Computed values

r²SCAN gives Zn2VO4 (Fd-3m) a largest atomic spin magnetic moment of 0.880 μ_B.
HSE predicts that BaSrAuP (F-43m, no. 216) has a computed Eg^dir of 1.351 eV, a harmonic mean of the directional hole effective masses of 0.243 m0, a G_Hill of 23.71 GPa, a Young's modulus (Voigt–Reuss–Hill average) of 60.06 GPa, an elastic modulus C11 of 94.59 GPa and an elastic modulus C12 of 17.06 GPa.
PET-OMAD-S (machine-learned potential) predicts that AgMg2AlSe4 (I-42m, no. 121) has a formation energy per atom of -0.9 eV per atom.
WC gives Mg4LaCd (P4/mmm) a mean atomic volume of 24 Å^3/atom.
r²SCAN gives Ca2Pd2Sn (Immm) an EPC constant λ of 0.313 and an electron MFP at 300 K of 10.05 nm.
WC predicts that LiSrCuF6 (P312, no. 149) has a computed band gap of 1.1 eV.
r2SCAN+D3(BJ) gives BSe (P-3m1, no. 164) (remark: without LO-TO splitting) a highest phonon wavenumber at q = 0 (without LO–TO splitting) of 1043 cm^-1.
r²SCAN gives TaSiP (P4/nmm, no. 129) (fixed TaSiAs cell) a ρph(300 K) in the ab plane of 50.42 μΩ cm, a ρph(300 K) along c of 75.88 μΩ cm, an EPC constant λ of 0.349 and an electron MFP at 300 K of 6.406 nm.
r²SCAN gives GaB4P4Sb (I-4, no. 82) an average electron effective mass of 0.31 m0.
GGA-PBEsol gives LiHfRhGe (F-43m, no. 216) a B0 of 154 GPa.
GGA-PBEsol gives Sr2RuAlO6 (Fm-3m, no. 225) (+1.5% biaxial (001) strain at constant perpendicular cell length) (remark: not the ground state) a lowest zone-center optical phonon frequency (negative if imaginary) of -46.71 cm^-1.
GGA-PBEsol predicts that BaSr2NiO4 (C2/c, no. 15) (under 5 GPa) has a lowest zone-center optical phonon frequency (negative if imaginary) of 81.19 cm^-1.